First-principles data

- LiKTe (space group P4/nmm): r2SCAN+rVV10 and r2SCAN strongest infrared line 259 cm-1, strongest infrared line's intensity 330 km/mol, total infrared intensity 535 km/mol, highest polar longitudinal frequency 348 cm-1